1. aqueous [Au(C$_2$H$_3$O$_2$)(OH)(H$_2$O)$_2$]⁺ ion, square planar, singlet, ligand bound by 1 carboxyl O; ligand, in any protonation state: acetate: B3LYP-D4/C-PCM with 12 explicit outer waters mean length of the Au–O bonds to the ligand's carboxyl donors 2.004 Å, average Au–OH bond length 1.972 Å, mean bond length ⟨Au–O$_w$⟩ 2.028 Å, n$_{HB}$ donated to outer-shell waters 4, total number of HBs accepted from the outer solvating waters 3